Calculated properties

Compound & Case & Method & Length of the breaking Mo–H bond [Å] & Mayer bond order (MBO) of the Mo–H bond being broken & Length of the breaking H–O bond [Å] & Mayer bond order (MBO) of the H–O bond being broken & Mo-O distance (forming bond) [Å] & Mayer bond order of the forming Mo-O bond \\
\hline
transition state of the gas-phase protolysis MoH2Cp2 + CH3CH2OH → MoH(CH3CH2O)Cp2 + H2 & S = 0 pathway & ωB97X-D3(BJ) & 2.40 & 0.36 & 1.29 & 0.30 & 2.64 & 0.32 \\